Computed values

rock-salt magnesia, phosphorus-for-oxygen substitution, charge +1, spin 1, about D3d symmetry, nucleus: Mg with 5 O at 1.93 to 2.15 Å and 1 P at 2.35 Å, 2.35 Å from the atom with the most spin, mean of 6 alike | DD-PBE0 on HSE06 geometries | ²⁵Mg NQCC -6.98 MHz | spin density integrated over the atom's Voronoi cell 0.041 electrons
a-HfO2 with an OH site density of 6.7 sites/nm², MoCl5 adsorbed on a full inhibitor layer of acetic acid (bound by AcOH + OH* → C2H3O2* + H2O; 6.7 per nm²), less one molecule per cell,, 1.19 nm² supercell, gas pressure 10 Pa | transition-state theory on rev-vdW-DF2//r2SCAN+rVV10 (remark: not checked against measurements; one patch of a glass that a learned potential made; with estimated vibrations) | common logarithm of the fraction of sites occupied by the intact molecule at equilibrium at 400 °C, disregarding reactions -6.4
near-interface oxygen vacancy in a-HfO2/a-InGa3Zn2O8, 5.5 Å into the amorphous HfO2 from interface 2, total charge +1, reaction: H in the O vacancy → the vacancy + H on a nearby anion | HSE06 + transition-state theory with a kT/h prefactor (remark: one path at one site in one model; not checked against measurements) | order of magnitude, log10(k/s⁻¹), of the forward rate with zero-point vibrational energy correction at 125 °C -14.4 | order of magnitude, log10(k/s⁻¹), of the forward rate with zero-point vibrational energy correction at 400 °C -3.0
gas-phase reaction SnH3Br → SnH2 + HBr | transition-state theory on CCSD(T)//PBE0-D3(BJ) (remark: not checked against measurements) | log10 of the high-pressure-limit rate constant in s⁻¹ at 200 °C -7.1 | log10 of the high-pressure-limit rate constant in s⁻¹ at 300 °C -3.4 | log10 of the high-pressure-limit rate constant in s⁻¹ at 400 °C -0.8